Relaxed structures from a DFT study of Au at the Σ5 (001) twist grain boundary in bcc Mo

They can include metastable forms and reference structures, such as a clean host or a free molecule. Learned potentials proposed many of the starting structures, and made any amorphous part.

A periodic cell (AuMo163), relaxed in r2SCAN with the first 32 atoms held:
164
Lattice="9.9636 0 0 0 9.9636 0 -1.9842 1.9842 26.1971" pbc="T T T"
Mo 8.542 0.077 0
Mo 5.398 1.915 0
Mo 3.56 5.059 0
Mo 0.416 6.897 0
Mo 2.547 2.244 0.391
Mo 6.412 4.729 0.389
Mo 7.529 7.226 0.391
Mo 1.431 9.711 0.389
Mo 3.637 0.346 1.726
Mo 0.344 1.646 1.73
Mo 8.619 5.328 1.726
Mo 5.326 6.629 1.73
Mo 7.367 2.426 1.924
Mo 4.48 3.487 1.946
Mo 1.596 4.55 1.923
Mo 2.384 7.408 1.924
Mo 9.462 8.469 1.946
Mo 6.578 9.532 1.923
Mo 4.986 2.981 24.251
Mo 1.066 5.079 24.274
Mo 3.925 5.868 24.273
Mo 0.004 7.963 24.251
Mo 6.049 10.062 24.274
Mo -1.057 10.85 24.273
Mo 1.845 2.138 24.471
Mo -1.837 3.827 24.467
Mo 6.827 7.12 24.471
Mo 3.145 8.81 24.467
Mo 6.228 4.914 25.808
Mo -1.239 6.03 25.807
Mo 1.246 9.896 25.808
Mo 3.743 11.012 25.807
Mo 8.487 0.495 3.416
Mo 5.456 1.498 3.411
Mo 2.483 2.453 3.398
Mo 9.463 3.486 3.406
Mo 6.478 4.522 3.395
Mo 3.505 5.477 3.415
Mo 0.475 6.478 3.41
Mo 7.465 7.434 3.399
Mo 4.481 8.468 3.405
Mo 1.496 9.503 3.392
Mo 3.485 0.489 4.941
Mo 0.491 1.506 4.942
Mo 8.469 5.47 4.946
Mo 5.474 6.486 4.938
Mo 7.466 2.49 4.98
Mo 4.484 3.487 5
Mo 1.497 4.482 4.987
Mo 2.485 7.471 4.996
Mo 9.464 8.467 4.995
Mo 6.477 9.465 4.992
Mo 5.473 1.491 6.545
Mo 9.463 3.491 6.542
Mo 6.466 4.487 6.539
Mo 0.493 6.477 6.542
Mo 4.483 8.466 6.534
Mo 1.491 9.469 6.533
Mo 2.487 2.492 6.55
Mo 3.485 5.477 6.553
Mo 7.471 7.473 6.551
Mo 8.471 10.459 6.556
Mo 0.486 1.506 8.081
Mo 7.471 2.491 8.1
Mo 4.486 3.464 8.146
Mo 1.484 4.486 8.143
Mo 8.449 5.478 8.095
Mo 5.476 6.477 8.086
Mo 2.495 7.47 8.135
Mo -0.501 8.463 8.149
Mo 6.485 9.476 8.142
Mo 3.482 10.461 8.094
Mo 0.455 6.465 9.634
Mo 4.535 8.495 9.624
Mo 1.448 9.485 9.641
Mo 5.465 1.492 9.672
Mo 2.495 2.513 9.717
Mo -0.484 3.484 9.681
Mo 6.449 4.491 9.677
Mo 3.468 5.388 9.684
Mo 7.481 7.519 9.724
Mo 8.45 10.408 9.718
Mo 0.49 1.505 11.137
Mo 5.429 6.477 11.138
Mo 7.563 2.553 11.161
Mo 8.34 5.411 11.179
Au 2.581 7.524 11.197
Mo 3.352 10.349 11.175
Mo 4.66 3.308 11.388
Mo 1.322 4.687 11.375
Mo -0.252 8.307 11.384
Mo 6.252 9.624 11.389
Mo 2.432 2.757 12.682
Mo 3.535 5.226 12.699
Mo 7.449 7.726 12.664
Mo 8.494 10.196 12.674
Mo -0.402 3.023 13.089
Mo 6.383 4.948 13.111
Mo 1.274 10.018 13.228
Mo 4.806 7.906 13.303
Mo 6.739 2.06 13.481
Mo -0.741 5.908 13.487
Mo 4.196 10.904 13.464
Mo 1.773 7.045 13.601
Mo 4.846 3.117 14.83
Mo 1.156 4.838 14.822
Mo -0.122 8.103 14.828
Mo 6.105 9.823 14.815
Mo 1.939 1.901 15.022
Mo 7.987 3.977 15.031
Mo 4.069 6.043 15.048
Mo 6.96 6.878 15.035
Mo 3.003 8.966 14.995
Mo -0.941 11.044 15.021
Mo 6.945 1.986 16.498
Mo 0 2.994 16.513
Mo 3 3.974 16.514
Mo 6.003 4.955 16.518
Mo -0.949 5.971 16.511
Mo 1.977 6.965 16.524
Mo 4.987 7.977 16.53
Mo 7.973 8.964 16.508
Mo 1.009 9.94 16.524
Mo 4.028 10.947 16.496
Mo 4.981 2.978 18.046
Mo -0.002 7.969 18.047
Mo 5.999 9.952 18.047
Mo 2.002 1.978 18.096
Mo 7.979 3.972 18.1
Mo 1.013 4.969 18.05
Mo 3.998 5.971 18.099
Mo 6.986 6.96 18.098
Mo 3 8.96 18.092
Mo -0.985 10.955 18.085
Mo 6.977 1.985 19.643
Mo 2.995 3.974 19.65
Mo 1.998 6.97 19.648
Mo 7.977 8.956 19.648
Mo 3.991 10.952 19.649
Mo 0.005 2.982 19.654
Mo 5.991 4.971 19.658
Mo -0.987 5.972 19.654
Mo 4.988 7.965 19.659
Mo 1.007 9.953 19.661
Mo 4.99 2.981 21.197
Mo 1.004 4.978 21.204
Mo 3.992 5.966 21.214
Mo 0.006 7.964 21.198
Mo 5.986 9.961 21.204
Mo -0.989 10.949 21.21
Mo 1.991 1.986 21.252
Mo 7.989 3.975 21.254
Mo 6.973 6.968 21.253
Mo 3.006 8.957 21.254
Mo 6.978 2.006 22.782
Mo 0.006 2.983 22.79
Mo 2.998 3.956 22.787
Mo 6.022 4.979 22.802
Mo -1.028 5.966 22.8
Mo 1.995 6.987 22.782
Mo 4.987 7.964 22.791
Mo 7.98 8.939 22.786
Mo 1.041 9.961 22.803
Mo 3.954 10.948 22.799

A periodic cell (AuMo163), relaxed in r2SCAN with the first 32 atoms held:
164
Lattice="9.9636 0 0 0 9.9636 0 -1.9842 1.9842 26.1971" pbc="T T T"
Mo 8.542 0.077 0
Mo 5.398 1.915 0
Mo 3.56 5.059 0
Mo 0.416 6.897 0
Mo 2.547 2.244 0.391
Mo 6.412 4.729 0.389
Mo 7.529 7.226 0.391
Mo 1.431 9.711 0.389
Mo 3.637 0.346 1.726
Mo 0.344 1.646 1.73
Mo 8.619 5.328 1.726
Mo 5.326 6.629 1.73
Mo 7.367 2.426 1.924
Mo 4.48 3.487 1.946
Mo 1.596 4.55 1.923
Mo 2.384 7.408 1.924
Mo 9.462 8.469 1.946
Mo 6.578 9.532 1.923
Mo 4.986 2.981 24.251
Mo 1.066 5.079 24.274
Mo 3.925 5.868 24.273
Mo 0.004 7.963 24.251
Mo 6.049 10.062 24.274
Mo -1.057 10.85 24.273
Mo 1.845 2.138 24.471
Mo -1.837 3.827 24.467
Mo 6.827 7.12 24.471
Mo 3.145 8.81 24.467
Mo 6.228 4.914 25.808
Mo -1.239 6.03 25.807
Mo 1.246 9.896 25.808
Mo 3.743 11.012 25.807
Mo 8.489 0.495 3.417
Mo 5.457 1.497 3.409
Mo 2.485 2.452 3.395
Mo 9.464 3.487 3.407
Mo 6.479 4.522 3.394
Mo 3.507 5.477 3.416
Mo 0.477 6.478 3.411
Mo 7.467 7.435 3.397
Mo 4.483 8.469 3.405
Mo 1.499 9.503 3.392
Mo 0.496 1.504 4.938
Mo 8.47 5.468 4.941
Mo 5.479 6.486 4.941
Mo 3.489 0.489 4.956
Mo 7.47 2.489 4.986
Mo 4.486 3.486 4.994
Mo 1.498 4.482 4.992
Mo 2.489 7.472 4.981
Mo 9.469 8.466 5
Mo 6.481 9.463 4.988
Mo 5.477 1.492 6.541
Mo 2.494 2.489 6.543
Mo -0.49 3.486 6.543
Mo 6.477 4.481 6.536
Mo 0.498 6.48 6.546
Mo 7.472 7.47 6.548
Mo 4.485 8.466 6.537
Mo 1.494 9.471 6.53
Mo 3.492 5.474 6.557
Mo 8.472 10.456 6.558
Mo 0.498 1.493 8.085
Mo 7.49 2.491 8.101
Mo 4.494 3.48 8.143
Mo 1.492 4.502 8.144
Mo 8.468 5.478 8.094
Mo 5.487 6.465 8.08
Mo 2.494 7.472 8.102
Mo -0.506 8.454 8.145
Mo 6.481 9.467 8.146
Mo 3.482 10.462 8.127
Mo 5.522 1.506 9.636
Mo 1.444 9.439 9.62
Mo 2.508 2.576 9.678
Mo -0.469 3.476 9.683
Mo 6.464 4.484 9.674
Mo 3.484 5.456 9.717
Mo 0.513 6.477 9.677
Mo 7.492 7.521 9.713
Mo 4.533 8.446 9.65
Mo 8.46 10.413 9.726
Mo 0.551 1.492 11.14
Mo 5.489 6.461 11.137
Mo 7.598 2.556 11.175
Mo 8.377 5.412 11.165
Mo 2.623 7.58 11.172
Au 3.397 10.406 11.203
Mo 4.645 3.289 11.365
Mo 1.328 4.657 11.389
Mo -0.284 8.314 11.383
Mo 6.241 9.619 11.383
Mo 2.444 2.742 12.704
Mo 3.55 5.216 12.689
Mo 7.448 7.731 12.68
Mo 8.494 10.211 12.671
Mo -0.406 3.028 13.107
Mo 6.399 4.932 13.076
Mo 4.707 7.918 13.224
Mo 1.175 10.025 13.308
Mo 6.722 2.062 13.487
Mo -0.749 5.91 13.484
Mo 1.786 7.031 13.462
Mo 4.219 10.892 13.604
Mo 4.827 3.134 14.826
Mo 1.144 4.845 14.825
Mo -0.122 8.109 14.82
Mo 6.111 9.82 14.824
Mo 1.916 1.921 15.049
Mo 7.963 3.992 15.034
Mo 4.049 6.069 15.022
Mo 6.926 6.883 15.024
Mo 2.985 8.967 14.996
Mo -0.975 11.052 15.037
Mo 6.935 1.994 16.506
Mo -0.018 3.012 16.515
Mo 2.985 3.992 16.517
Mo 5.986 4.972 16.521
Mo -0.958 5.981 16.502
Mo 1.957 6.982 16.491
Mo 4.976 7.991 16.521
Mo 7.977 8.964 16.51
Mo 0.998 9.952 16.537
Mo 4.01 10.965 16.527
Mo 4.972 2.996 18.047
Mo 1.004 4.988 18.049
Mo -0.014 7.978 18.045
Mo 1.99 1.99 18.108
Mo 7.971 3.989 18.102
Mo 3.986 5.983 18.089
Mo 6.974 6.97 18.093
Mo 2.986 8.965 18.093
Mo 5.987 9.961 18.05
Mo -0.997 10.966 18.091
Mo 6.971 1.993 19.646
Mo 1.993 6.976 19.64
Mo 7.973 8.964 19.649
Mo -0.001 2.991 19.653
Mo 2.991 3.982 19.651
Mo 5.984 4.979 19.661
Mo -0.993 5.979 19.653
Mo 4.983 7.973 19.656
Mo 1.001 9.959 19.665
Mo 3.986 10.958 19.657
Mo 4.983 2.988 21.198
Mo 0.998 4.985 21.205
Mo 3.985 5.973 21.211
Mo 0.001 7.969 21.197
Mo 5.98 9.966 21.206
Mo -0.996 10.954 21.213
Mo 1.985 1.991 21.255
Mo 7.983 3.98 21.255
Mo 6.966 6.973 21.25
Mo 3.002 8.961 21.254
Mo 6.975 2.008 22.783
Mo 0.004 2.984 22.791
Mo 2.996 3.959 22.788
Mo 6.02 4.982 22.803
Mo -1.03 5.968 22.801
Mo 1.993 6.989 22.781
Mo 4.985 7.966 22.791
Mo 7.977 8.941 22.787
Mo 1.038 9.963 22.804
Mo 3.951 10.95 22.799

A periodic cell (AuMo163), relaxed in r2SCAN with the first 32 atoms held:
164
Lattice="9.9636 0 0 0 9.9636 0 -1.9842 1.9842 26.1971" pbc="T T T"
Mo 8.542 0.077 0
Mo 5.398 1.915 0
Mo 3.56 5.059 0
Mo 0.416 6.897 0
Mo 2.547 2.244 0.391
Mo 6.412 4.729 0.389
Mo 7.529 7.226 0.391
Mo 1.431 9.711 0.389
Mo 3.637 0.346 1.726
Mo 0.344 1.646 1.73
Mo 8.619 5.328 1.726
Mo 5.326 6.629 1.73
Mo 7.367 2.426 1.924
Mo 4.48 3.487 1.946
Mo 1.596 4.55 1.923
Mo 2.384 7.408 1.924
Mo 9.462 8.469 1.946
Mo 6.578 9.532 1.923
Mo 4.986 2.981 24.251
Mo 1.066 5.079 24.274
Mo 3.925 5.868 24.273
Mo 0.004 7.963 24.251
Mo 6.049 10.062 24.274
Mo -1.057 10.85 24.273
Mo 1.845 2.138 24.471
Mo -1.837 3.827 24.467
Mo 6.827 7.12 24.471
Mo 3.145 8.81 24.467
Mo 6.228 4.914 25.808
Mo -1.239 6.03 25.807
Mo 1.246 9.896 25.808
Mo 3.743 11.012 25.807
Mo 8.491 0.491 3.414
Mo 5.458 1.492 3.41
Mo 2.486 2.449 3.397
Mo 9.466 3.484 3.408
Mo 6.481 4.518 3.392
Mo 3.507 5.473 3.418
Mo 0.477 6.476 3.41
Mo 7.468 7.43 3.398
Mo 4.482 8.463 3.405
Mo 1.502 9.498 3.395
Mo 3.49 0.481 4.944
Mo 0.499 1.497 4.944
Mo 8.473 5.462 4.944
Mo 5.478 6.479 4.946
Mo 7.473 2.484 4.98
Mo 4.487 3.48 4.997
Mo 1.503 4.476 4.992
Mo 2.491 7.464 4.99
Mo 9.471 8.459 4.999
Mo 6.482 9.457 4.99
Mo 5.484 1.484 6.543
Mo 2.498 2.479 6.545
Mo -0.489 3.475 6.542
Mo 6.478 4.477 6.533
Mo 0.5 6.467 6.549
Mo 7.477 7.463 6.549
Mo 4.49 8.456 6.538
Mo 1.497 9.459 6.541
Mo 8.479 10.444 6.549
Mo 3.494 5.466 6.566
Mo 0.505 1.484 8.099
Mo 7.481 2.476 8.099
Mo 4.49 3.464 8.149
Mo 8.468 5.466 8.1
Mo 5.481 6.458 8.108
Mo 2.502 7.454 8.122
Mo 6.486 9.454 8.144
Mo 3.486 10.444 8.102
Mo 1.504 4.478 8.152
Mo -0.485 8.447 8.153
Mo 5.495 1.458 9.657
Mo 2.503 2.504 9.693
Mo -0.473 3.462 9.673
Mo 6.469 4.465 9.666
Mo 3.496 5.406 9.727
Mo 0.506 6.455 9.681
Mo 7.496 7.494 9.69
Mo 4.521 8.44 9.679
Mo 1.483 9.459 9.683
Mo 8.476 10.408 9.687
Mo 0.525 1.501 11.18
Mo 7.578 2.521 11.163
Mo 8.382 5.396 11.168
Mo 5.513 6.493 11.172
Mo 2.609 7.526 11.196
Mo 3.398 10.377 11.184
Mo 4.673 3.231 11.339
Mo 1.313 4.638 11.357
Mo -0.344 8.307 11.378
Mo 6.34 9.601 11.382
Mo 2.438 2.739 12.697
Au 3.622 5.26 12.706
Mo 7.419 7.693 12.71
Mo 8.547 10.224 12.707
Mo -0.493 3.138 13.026
Mo 6.52 4.755 12.972
Mo 4.48 8.126 13.024
Mo 1.453 9.87 13.089
Mo 6.723 2.031 13.513
Mo -0.747 5.925 13.506
Mo 1.697 7.085 13.505
Mo 4.245 10.935 13.505
Mo 4.821 3.199 14.813
Mo 1.142 4.807 14.814
Mo -0.177 8.158 14.82
Mo 6.141 9.766 14.784
Mo 1.921 1.897 14.993
Mo 6.894 6.871 15.022
Mo 2.976 8.984 15.05
Mo -0.933 11.065 15.027
Mo 7.97 3.992 15.053
Mo 4.005 6.099 15.121
Mo 6.924 1.994 16.483
Mo -0.004 3.014 16.513
Mo 2.979 3.987 16.528
Mo 5.961 4.983 16.52
Mo -0.962 5.99 16.492
Mo 1.962 6.97 16.503
Mo 4.965 7.996 16.518
Mo 7.959 8.971 16.523
Mo 0.996 9.957 16.519
Mo 4.025 10.985 16.482
Mo 4.97 3.003 18.041
Mo -0.018 7.981 18.037
Mo 5.986 9.974 18.038
Mo 1.989 1.995 18.088
Mo 7.966 3.992 18.1
Mo 0.999 4.986 18.052
Mo 3.98 5.99 18.116
Mo 6.968 6.974 18.097
Mo 2.986 8.976 18.104
Mo -1 10.973 18.083
Mo 6.967 1.996 19.634
Mo -0.006 2.994 19.65
Mo -0.998 5.983 19.648
Mo 1.986 6.983 19.643
Mo 7.972 8.969 19.647
Mo 3.983 10.966 19.645
Mo 2.986 3.986 19.652
Mo 5.981 4.982 19.66
Mo 4.982 7.982 19.653
Mo 0.997 9.966 19.658
Mo 1.984 1.994 21.25
Mo 4.981 2.991 21.195
Mo 0.995 4.989 21.205
Mo 3.985 5.976 21.22
Mo -0.001 7.974 21.196
Mo 5.976 9.971 21.203
Mo -0.999 10.958 21.208
Mo 7.982 3.983 21.255
Mo 6.965 6.978 21.251
Mo 2.999 8.965 21.255
Mo 6.974 2.009 22.777
Mo 0.002 2.986 22.788
Mo 2.994 3.959 22.786
Mo 6.017 4.984 22.802
Mo -1.033 5.969 22.797
Mo 1.992 6.992 22.781
Mo 4.985 7.969 22.79
Mo 7.977 8.943 22.783
Mo 1.036 9.966 22.799
Mo 3.95 10.951 22.797

A periodic cell (AuMo163), relaxed in r2SCAN with the first 32 atoms held:
164
Lattice="9.9636 0 0 0 9.9636 0 -1.9842 1.9842 26.1971" pbc="T T T"
Mo 8.542 0.077 0
Mo 5.398 1.915 0
Mo 3.56 5.059 0
Mo 0.416 6.897 0
Mo 2.547 2.244 0.391
Mo 6.412 4.729 0.389
Mo 7.529 7.226 0.391
Mo 1.431 9.711 0.389
Mo 3.637 0.346 1.726
Mo 0.344 1.646 1.73
Mo 8.619 5.328 1.726
Mo 5.326 6.629 1.73
Mo 7.367 2.426 1.924
Mo 4.48 3.487 1.946
Mo 1.596 4.55 1.923
Mo 2.384 7.408 1.924
Mo 9.462 8.469 1.946
Mo 6.578 9.532 1.923
Mo 4.986 2.981 24.251
Mo 1.066 5.079 24.274
Mo 3.925 5.868 24.273
Mo 0.004 7.963 24.251
Mo 6.049 10.062 24.274
Mo -1.057 10.85 24.273
Mo 1.845 2.138 24.471
Mo -1.837 3.827 24.467
Mo 6.827 7.12 24.471
Mo 3.145 8.81 24.467
Mo 6.228 4.914 25.808
Mo -1.239 6.03 25.807
Mo 1.246 9.896 25.808
Mo 3.743 11.012 25.807
Mo 8.485 0.498 3.417
Mo 5.453 1.499 3.41
Mo 2.481 2.456 3.401
Mo 9.461 3.489 3.405
Mo 6.475 4.524 3.394
Mo 3.504 5.479 3.416
Mo 0.473 6.482 3.411
Mo 7.461 7.438 3.396
Mo 4.477 8.471 3.409
Mo 1.497 9.507 3.392
Mo 3.483 0.493 4.95
Mo 0.492 1.51 4.945
Mo 8.465 5.473 4.94
Mo 5.471 6.491 4.945
Mo 7.464 2.495 4.984
Mo 4.479 3.489 5
Mo 1.495 4.487 4.99
Mo 2.483 7.478 4.983
Mo 9.462 8.473 4.998
Mo 6.475 9.471 4.992
Mo 5.471 1.5 6.548
Mo 9.462 3.491 6.538
Mo 6.465 4.494 6.537
Mo 0.486 6.483 6.543
Mo 7.463 7.482 6.54
Mo 4.48 8.474 6.547
Mo 1.487 9.477 6.534
Mo 8.466 0.499 6.556
Mo 2.485 2.497 6.559
Mo 3.48 5.483 6.553
Mo 0.491 1.508 8.108
Mo 7.471 2.5 8.106
Mo 1.488 4.5 8.147
Mo 8.457 5.49 8.093
Mo 5.468 6.483 8.1
Mo 2.489 7.486 8.109
Mo -0.507 8.474 8.146
Mo 3.473 10.474 8.115
Mo 4.474 3.485 8.153
Mo 6.463 9.48 8.151
Mo 5.474 1.509 9.679
Mo 2.483 2.556 9.722
Mo -0.49 3.499 9.672
Mo 6.452 4.501 9.669
Mo 3.475 5.459 9.697
Mo 0.483 6.507 9.655
Mo 7.465 7.518 9.683
Mo 4.497 8.468 9.688
Mo 1.458 9.487 9.675
Mo 8.446 10.432 9.694
Mo 0.467 1.472 11.173
Mo 7.561 2.567 11.168
Mo 8.362 5.439 11.165
Mo 5.455 6.463 11.18
Mo 2.58 7.549 11.182
Mo 3.371 10.4 11.198
Mo 1.303 4.735 11.344
Mo 4.67 3.322 11.353
Mo -0.36 8.324 11.38
Mo 6.325 9.621 11.379
Au 2.361 2.704 12.701
Mo 3.542 5.222 12.697
Mo 7.399 7.702 12.704
Mo 8.526 10.231 12.713
Mo -0.535 3.203 12.979
Mo 6.47 4.829 13.033
Mo 1.5 9.799 13.025
Mo 4.531 8.056 13.089
Mo 6.73 2.038 13.502
Mo -0.741 5.932 13.513
Mo 1.743 6.99 13.5
Mo 4.282 10.841 13.509
Mo 4.846 3.149 14.823
Mo 1.161 4.766 14.812
Mo -0.152 8.151 14.794
Mo 6.16 9.769 14.817
Mo 4.062 6.062 14.993
Mo 6.918 6.859 15.026
Mo -0.911 11.052 15.023
Mo 1.978 1.866 15.117
Mo 7.978 3.97 15.053
Mo 3.009 8.942 15.05
Mo 6.946 1.97 16.49
Mo 0.024 2.979 16.513
Mo 3.006 3.972 16.527
Mo 5.99 4.948 16.518
Mo -0.94 5.966 16.488
Mo 1.961 6.938 16.479
Mo 4.989 7.967 16.513
Mo 7.99 8.954 16.521
Mo 1.019 9.928 16.521
Mo 4.022 10.953 16.508
Mo 4.984 2.976 18.049
Mo 1.013 4.959 18.045
Mo -0.003 7.951 18.035
Mo 6.001 9.945 18.042
Mo 2.006 1.967 18.122
Mo 7.983 3.966 18.1
Mo 3.997 5.963 18.081
Mo 6.986 6.949 18.091
Mo 3 8.945 18.104
Mo -0.982 10.946 18.089
Mo 6.98 1.979 19.64
Mo -0.986 5.965 19.644
Mo 2 6.959 19.637
Mo 7.979 8.947 19.647
Mo 0.009 2.976 19.654
Mo 3.001 3.967 19.651
Mo 5.995 4.964 19.656
Mo 4.993 7.956 19.652
Mo 1.007 9.941 19.658
Mo 3.996 10.942 19.653
Mo 4.991 2.976 21.197
Mo 1.005 4.974 21.202
Mo 3.992 5.962 21.211
Mo 6.975 6.963 21.249
Mo 0.009 7.957 21.196
Mo 5.987 9.954 21.204
Mo -0.989 10.942 21.211
Mo 1.991 1.98 21.26
Mo 7.99 3.968 21.254
Mo 3.009 8.95 21.255
Mo 6.979 2.003 22.78
Mo 0.006 2.98 22.791
Mo 2.999 3.956 22.786
Mo 6.024 4.977 22.8
Mo -1.027 5.964 22.796
Mo 1.996 6.985 22.778
Mo 4.988 7.961 22.788
Mo 7.98 8.937 22.783
Mo 1.041 9.957 22.801
Mo 3.955 10.945 22.799

A periodic cell (AuMo163), relaxed in r2SCAN with the first 32 atoms held:
164
Lattice="9.9636 0 0 0 9.9636 0 -1.9842 1.9842 26.1971" pbc="T T T"
Mo 8.542 0.077 0
Mo 5.398 1.915 0
Mo 3.56 5.059 0
Mo 0.416 6.897 0
Mo 2.547 2.244 0.391
Mo 6.412 4.729 0.389
Mo 7.529 7.226 0.391
Mo 1.431 9.711 0.389
Mo 3.637 0.346 1.726
Mo 0.344 1.646 1.73
Mo 8.619 5.328 1.726
Mo 5.326 6.629 1.73
Mo 7.367 2.426 1.924
Mo 4.48 3.487 1.946
Mo 1.596 4.55 1.923
Mo 2.384 7.408 1.924
Mo 9.462 8.469 1.946
Mo 6.578 9.532 1.923
Mo 4.986 2.981 24.251
Mo 1.066 5.079 24.274
Mo 3.925 5.868 24.273
Mo 0.004 7.963 24.251
Mo 6.049 10.062 24.274
Mo -1.057 10.85 24.273
Mo 1.845 2.138 24.471
Mo -1.837 3.827 24.467
Mo 6.827 7.12 24.471
Mo 3.145 8.81 24.467
Mo 6.228 4.914 25.808
Mo -1.239 6.03 25.807
Mo 1.246 9.896 25.808
Mo 3.743 11.012 25.807
Mo 8.486 0.497 3.416
Mo 5.455 1.499 3.409
Mo 2.483 2.454 3.398
Mo 9.464 3.489 3.405
Mo 6.478 4.523 3.394
Mo 3.505 5.479 3.417
Mo 0.474 6.481 3.411
Mo 7.465 7.437 3.397
Mo 4.48 8.469 3.407
Mo 1.496 9.506 3.393
Mo 3.484 0.491 4.942
Mo 0.49 1.509 4.943
Mo 8.466 5.474 4.943
Mo 5.473 6.49 4.942
Mo 7.464 2.492 4.982
Mo 4.48 3.489 4.999
Mo 1.495 4.486 4.989
Mo 2.483 7.476 4.985
Mo 9.461 8.472 4.999
Mo 6.476 9.468 4.993
Mo 5.472 1.5 6.543
Mo 2.485 2.496 6.544
Mo 9.461 3.493 6.538
Mo 6.467 4.493 6.538
Mo 0.49 6.482 6.545
Mo 7.468 7.478 6.547
Mo 4.482 8.472 6.54
Mo 1.486 9.475 6.535
Mo 8.466 0.501 6.552
Mo 3.484 5.478 6.555
Mo 0.485 1.503 8.097
Mo 7.468 2.501 8.102
Mo 1.487 4.497 8.147
Mo 8.454 5.489 8.099
Mo 5.469 6.483 8.093
Mo 2.489 7.475 8.109
Mo 3.476 10.469 8.096
Mo 4.476 3.481 8.151
Mo -0.503 8.466 8.15
Mo 6.471 9.479 8.154
Mo 5.474 1.51 9.665
Mo 2.48 2.523 9.693
Mo -0.491 3.504 9.666
Mo 6.452 4.497 9.673
Mo 3.475 5.444 9.705
Mo 0.498 6.476 9.674
Mo 7.48 7.522 9.699
Mo 4.5 8.462 9.674
Mo 1.471 9.47 9.653
Mo 8.459 10.435 9.695
Mo 0.467 1.514 11.147
Mo 5.478 6.474 11.146
Mo 3.411 10.358 11.136
Mo 7.55 2.564 11.159
Mo 8.37 5.438 11.173
Mo 2.594 7.546 11.185
Mo 4.61 3.316 11.371
Mo 1.347 4.626 11.378
Mo -0.297 8.283 11.362
Mo 6.272 9.651 11.403
Mo 2.397 2.686 12.684
Mo 3.554 5.21 12.711
Mo 7.44 7.745 12.677
Mo 8.51 10.249 12.683
Mo -0.549 3.211 12.982
Mo 6.407 4.919 13.104
Au 1.364 9.836 13.1
Mo 4.705 7.922 13.216
Mo 6.707 2.059 13.482
Mo -0.734 5.954 13.513
Mo 1.787 7.016 13.508
Mo 4.174 10.869 13.511
Mo 4.817 3.111 14.826
Mo 1.17 4.794 14.796
Mo -0.175 8.162 14.839
Mo 6.113 9.823 14.819
Mo 4.058 6.056 15.037
Mo 6.934 6.881 15.023
Mo 3.008 8.936 15.05
Mo -0.926 11.065 15.006
Mo 1.893 1.919 15.061
Mo 7.968 3.987 15.05
Mo 6.94 1.982 16.491
Mo -0.007 3.007 16.52
Mo 3.002 3.982 16.525
Mo 5.991 4.959 16.523
Mo -0.949 5.986 16.5
Mo 1.967 6.967 16.503
Mo 4.999 7.98 16.53
Mo 7.971 8.97 16.517
Mo 1 9.942 16.541
Mo 4.016 10.951 16.505
Mo 4.975 2.983 18.044
Mo 1.01 4.979 18.043
Mo -0.003 7.968 18.046
Mo 5.991 9.958 18.049
Mo 1.999 1.983 18.101
Mo 7.976 3.976 18.104
Mo 3.997 5.975 18.094
Mo 6.984 6.96 18.098
Mo 2.997 8.957 18.101
Mo -0.993 10.959 18.087
Mo 6.975 1.989 19.64
Mo 1.997 6.971 19.644
Mo 0.005 2.987 19.656
Mo 2.996 3.977 19.652
Mo 5.989 4.971 19.66
Mo -0.991 5.973 19.65
Mo 4.989 7.966 19.658
Mo 7.978 8.96 19.65
Mo 1.007 9.955 19.662
Mo 3.992 10.953 19.653
Mo 4.987 2.984 21.197
Mo 1.002 4.98 21.203
Mo 3.989 5.968 21.214
Mo 0.006 7.964 21.197
Mo 5.984 9.963 21.206
Mo -0.991 10.95 21.211
Mo 1.989 1.988 21.254
Mo 7.988 3.976 21.256
Mo 6.972 6.97 21.254
Mo 3.006 8.958 21.256
Mo 6.978 2.007 22.78
Mo 0.005 2.982 22.791
Mo 2.998 3.958 22.787
Mo 6.022 4.98 22.803
Mo -1.027 5.967 22.799
Mo 1.996 6.989 22.782
Mo 4.988 7.966 22.792
Mo 7.979 8.939 22.787
Mo 1.039 9.962 22.803
Mo 3.953 10.949 22.799
